We ran r2SCAN on Li$_2$RaGeSe$_4$ in I$\bar{4}$2m, no. 121 and found that its calculated smallest direct gap is 1.867 eV.
We ran rev-vdW-DF2 on a sheet of Ge6SnTe8 in R-3 (1 layer) (remark: doubtful: the gap is so narrow that the bands may be crossed or inverted) and found that its calculated smallest direct gap is 0.390 eV.
We ran r²SCAN+D4 on the (001) surface of NaO2 in Pa-3 (10.9 Å film) and found that its calculated smallest direct gap is 0.987 eV.
When ScAlN$_2$ in P3m1, no. 156 is calculated with HSE06, the calculated smallest direct gap is 4.361 eV.
When Cs2ThI6 in Fm-3m is calculated with PBEsol, the calculated smallest direct gap is 2.941 eV.
When Ga3Al2PAs4 in Cm is calculated with HISS+SOC, the calculated smallest direct gap is 2.342 eV.
When the (010) surface plane of PbO$_2$ in Pnnm, no. 58 (12.5 Å film) is calculated with r2SCAN, the calculated smallest direct gap is 0.512 eV.
We ran HISS on a (11-20) film of RbScS2 (about 10 Å thick) and found that its calculated smallest direct gap is 3.200 eV.